Computed values

- orthorhombic NiSn4 [Fmmm]: GGA-PBEsol mean atomic volume 23.2 Å³/atom